Calculated properties

Pt (Fm-3m), step along [010] on the (100) surface, unreconstructed, one layer high, from the vicinal (301) surface with terraces 5.9 Å wide; r2SCAN+rVV10 on rescaled PBEsol geometries (remark: this method missed its lab check); step formation energy per period: 270 meV; step formation energy per length: 68.6 meV/Å
the aqueous cleavage of the Sn-O bond of Sn(CH3)2(OH)-OSn(OH)2CH3 (a cluster model of a tin-oxo resist) by HF, 3 further explicit waters, etchant at 1 mol/L, a path on which the metal first binds the new group; PBE0-D3(BJ)/SMD//B3LYP-D4 (remark: this method missed its lab check; no saddle was found, so a constrained structure stands in for it; includes the metal's uptake of water; the metal may hold too few waters; forms with a further bridge, which can be much lower, were left out); Gibbs energy of the third transition state relative to the separated reactants (Sn-O forms and Sn-O breaks, 25 °C): 2.9 kJ/mol
aqueous cleavage of the Si-Sb bond of Si(OH)3-SbH2 (a cluster model of antimony-doped silicon) by F⁻, 3 further explicit waters, etchant at 1 mol/L, associative path; ωB97M-V/C-PCM//B3LYP-D4 (remark: this method missed its lab check); Gibbs energy of the reactant complex relative to the separated reactants (25 °C): 7.2 kJ/mol; Gibbs energy of the first transition state relative to the separated reactants (Si-F forms, 25 °C): 32.8 kJ/mol; Gibbs energy of the first intermediate relative to the separated reactants (adduct, 25 °C): 3.6 kJ/mol; Gibbs energy of the second intermediate relative to the separated reactants (with the bond broken and a new group on the center, 25 °C): -42.7 kJ/mol; Gibbs energy of the third transition state relative to the separated reactants (H transfer, 25 °C): -5.8 kJ/mol; Gibbs energy of the product complex relative to the separated reactants (25 °C): -53.7 kJ/mol
the reaction Ni(dmap)2* → Ni(CH3N(CH3)CH2C(CH3)O)(dmap)* + H* on Al-terminated Ni2Al3(10-11), dmap: 1-dimethylamino-2-propoxide; optB88-vdW//rev-vdW-DF2 (remark: the same calculation in rev-vdW-DF2 missed its lab check); activation barrier from the adsorbed reactant: 1.41 eV; energy of the transition state relative to the gas-phase reactant: -4.19 eV
gaseous V(SH), name: (sulfanyl)vanadium; binary-encounter-Bethe (BEB) theory on G0W0 levels//ωB97X-D3(BJ) (remark: not checked against measurements); electron-impact ionization rate coefficient (Maxwellian electrons, kT = 2 eV): 1e-15 m³/s; electron-impact ionization rate coefficient (Maxwellian electrons, kT = 3 eV): 5.5e-15 m³/s; electron-impact ionization rate coefficient (Maxwellian electrons, kT = 5 eV): 2.5e-14 m³/s; electron-impact ionization rate coefficient (Maxwellian electrons, kT = 10 eV): 9.5e-14 m³/s
amorphous In-Zn-O with In:Zn = 1:2, Zn atom (bonded to 4 O; 3.98 Å from the defect) at an O vacancy holding one H (charge -1; as H on metal; the missing O was bonded to 3 Zn; nearest metals Zn at 1.7 Å, Zn at 1.7 Å, Zn at 2.8 Å, Zn at 3.1 Å and In at 3.1 Å); LAK on r2SCAN geometries (remark: such values missed their lab check; a learned potential made the glass; it may ionize in a larger cell; metals trap two of the electrons, and in HSE06 such forms are almost never as stable as charge +1; includes a lasting rearrangement of the glass); quadrupole coupling C_Q of ⁶⁷Zn: 17.5 MHz
Al2Pt (Fm-3m), unsupported nanowire of diameter 0.58 nm with its axis along [100], made, 9 atoms per repeat, as Al6Pt3; r²SCAN (remark: not checked against measurements); excess energy over the bulk crystal (0 K): 1.253 eV/atom; excess energy per nominal surface area (0 K): 1.69 J/m²
an O vacancy near the interface of amorphous HfO2 on monolayer WS2, 1.6 Å into the amorphous HfO2 from interface 2, at a site bonded to 3 Hf, Fermi level at the VBM of monolayer WS2, against O2 molecules; HSE06+D3(BJ) (remark: one site in one model; the defect moves or rebonds away from this site; not converged with the cell's size; a lower structure may be missing; not checked against measurements); formation energy (charge +2): -0.44 eV
2H-S2W, Ta on the W site complexed with Cl on the S site (TaW–ClS), 2H polytype, at the measured lattice, charge 0; r²SCAN; Bader charge of W (mean over 2 atoms 4.1 Å from the defect's centre): 1.33 e
Ta(110) (clean surface), ordered monolayer of the thiol C11H22S (R-SH → RS* + ½ H2, R = undec-10-enyl), 5.21 molecules per nm², 2 per cell; rev-vdW-DF2 (remark: this kind of calculation missed its lab check); monolayer thickness (from the uncoated surface's top atom to the molecules', not counting H): 14.2 Å
baddeleyite-type HfO2, Y on the Hf site complexed with Nb on the Hf site (YHf–NbHf), charge -1, spin 1/2, about C1 symmetry, nucleus: Hf with 7 O at 2.01 to 2.28 Å, 3.4 Å from the atom with the most spin; PBEsol on HSE06 geometries; net spin on the atom (in its Voronoi cell): 0.011 electrons
hydroxylated wz-ZnO(0001) (5.6 μ-OH nm⁻²), N atom (in H3N2; bonded to 2 H and N, and to Zn of the surface; donating an H bond to O) of the adsorbed product of the step OH* + N2H4 → NHNH2* + H2O, coverage 0.92 per nm²; PBEsol ΔSCF on r2SCAN+rVV10 geometries (remark: not checked against measurements; the slab has an unscreened polarization field; the product may have lower forms); core-level N 1s binding-energy shift (relative to N bonded to 2 H and N in gaseous N2H4): -2.54 eV
monoclinic O2Zr (P2_1/c), Se on the O site (SeO), charge -1, spin 1/2, on the O site with 3 Zr at a mean 2.09 Å, about C1 symmetry; PBEsol on HSE06 geometries; net spin on all the O atoms: 0.30 electrons; net spin on all the Se atoms: 0.01 electrons; net spin on all the Zr atoms: 0.69 electrons
extra oxygen atom in an interstitial position near the SiO2/SiC(11-20) boundary (4H polytype), 1.7 Å into the 4H-SiC from interface 2, bonded to 3 Si at charge +2, bonded to 1 C + 1 Si at charge -2; HISS (remark: one site in one model; shallow levels aren't counted; includes a wider rearrangement of the stack; the defect moves or rebonds away from this site); stable charge with the Fermi level at the VBM of 4H-SiC: 2 e; stable charge with the Fermi level at the CBM of 4H-SiC: -2 e
SrZrO3 in the perovskite structure with 1 Sc and 1 F substituting for Zr and O, respectively, per 8 f.u., lowest arrangement found, stress-free, space group P1, pseudocubic axes a ≤ b ≤ c; GGA-PBEsol (remark: not checked against measurements; includes local shifts around the defects); mean polar displacement of Zr along a: 0.002 Å; mean polar displacement of Zr along b: 0.022 Å; mean polar displacement of Zr along c: 0.005 Å
amorphous In-Zn-O with In:Zn = 1:1, O atom (bonded to 3 In and 1 Zn; 3.00 Å from the defect) at an O vacancy (charge 0; the missing O was bonded to 2 In and 2 Zn; nearest metals Zn at 1.7 Å, In at 1.8 Å, In at 2.1 Å, Zn at 2.3 Å and Zn at 3.0 Å); r²SCAN (remark: not checked against measurements; a learned potential made the glass; with the core hole its sign may differ); initial-state O 1s binding-energy shift (relative to its element's mean in the defect-free film): -0.26 eV; initial-state O 1s binding-energy shift (relative to the same atom without the defect): 0.09 eV
aqueous equilibrium [In(H3SiO4)(H2O)5]²⁺ + H3SiO4⁻ ⇌ [In(H3SiO4)2(H2O)5]⁺, ligand, in any protonation state: silicate; r2SCAN-D4/SMD//B3LYP-D4 with no outer waters (remark: the same calculation in ωB97M-V/SMD missed its lab check; the method's mean absolute error on like measurements is 10.1 log units); log10 of the binding constant at 25 °C: 11.6
O vacancy near the SiO2/strained-Si0.5Ge0.5(001) interface, strain set by Si, 2.0 Å into the amorphous SiO2 from interface 1, total charge 0, reaction: Si-Si + HF → Si-F + H-Si; r2SCAN+rVV10 (remark: one path at one site in one model; an end point may not be fully relaxed; more than one step, with one saddle converged; not checked against measurements); forward barrier: 1.07 eV
amorphous Hf2Si2O5N2, reaction Si-O + HCl → Si-Cl + H-O of one molecule with one Si-O bond, at one 1.6 Å bond picked for a low transition state and for a low product, with the attacked Si bonded to 3 O and 1 N, and the leaving O to 1 Si and 1 Hf at an angle of 137° to the bond; PBE0-D3(BJ) on r2SCAN+rVV10 geometries (remark: barely checked against measurements; a learned potential made the glass; probably about 0.2 eV too low, to judge by coupled cluster on molecules; the search is unsure in glasses with a metal; the attacked bond doesn't fully break; a higher saddle may lie on the way); transition-state energy (relative to the free gas and the empty glass): 0.52 eV
interstitial H in amorphous In-Hf oxide (In:Hf = 5:1), charge -1, as a hydroxyl whose O is bonded to In at 2.15 Å, In at 2.27 Å, with the next O 2.26 Å from H; r²SCAN (remark: a learned potential made the glass; this method's wavenumbers just missed their lab check); harmonic O-H stretch wavenumber: 3730 cm-1; O-H bond length: 0.966 Å; Bader charge of H: 0.56 e
clean Si0.5Ge0.5(001)-2×1 slab, band of the Si-H stretch of SiH3 bonded to Si (the higher in wavenumber of 2 such; 2 modes per cell) at the reacting site after the step Si2H6(g) → Si2H5* + H* (at the two atoms of one dimer (bare Si and bare Si)), 2.5 nm² cell; r2SCAN+rVV10 (remark: the product may have lower forms); harmonic wavenumber of the band's lowest mode: 2201 cm-1; harmonic wavenumber of the band's highest mode: 2221 cm-1; harmonic wavenumber (as seen by a field normal to the surface): 2221 cm-1; harmonic wavenumber (as seen by a field parallel to the surface): 2203 cm-1
N2H4(ads) → NH2NH(ads) + H(ads) on Ir(111) with 1.9 nm⁻² of preadsorbed hexafluoroacetylacetonate, 1.61 nm² cell, hfac: hexafluoroacetylacetonate; harmonic transition-state theory on rev-vdW-DF2 (remark: this method missed its lab check on clean surfaces' barriers; the barrier may be too high, as the path starts above the reactants' lowest state; any barrier to entering the layer is left out); log10 of the reaction probability per collision from the gas (300 °C, if the layer doesn't block it): 0.0
α-cristobalite SiO2(101) with 4.9 single silanols per nm², surface O atom (bonded to Si, and to Si of the adsorbate; 0.3 Å below the adsorbate-free surface's top heavy atom) beside the adsorbed product of the step O-Si(OEt)3* → O-SiH(OEt)2* + MeCH=O (earlier: Si(OEt)4 binds at O-H and loses OEt as EtOH), coverage 0.61 per nm²; PBEsol ΔSCF on r2SCAN+rVV10 geometries (remark: its lab check passed, but had no case like this; the product may have lower forms); core-level O 1s binding energy (from the vacuum level of the adsorbate-free surface, calibrated to one measured line): 538.14 eV; core-level O 1s binding-energy shift (relative to the substrate's own line): 0.20 eV
elementary step Ta(CH3)3Cl2* → Ta(CH3)3Cl* + Cl* on the Si-terminated (10-12) surface of TaSi2 at a preadsorbed Si coverage of 11.8 nm⁻², 1.53 nm² cell; harmonic transition-state theory on RPBE//rev-vdW-DF2 (remark: no saddle, as the path falls straight to the products; may be too fast, as any rise to the separated fragments isn't counted; the reactant is unbound in this method, so this means little); log10 of the forward rate constant in s⁻¹ (200 °C): 13.0; log10 of the forward rate constant in s⁻¹ (300 °C): 13.1; log10 of the forward rate constant in s⁻¹ (400 °C): 13.1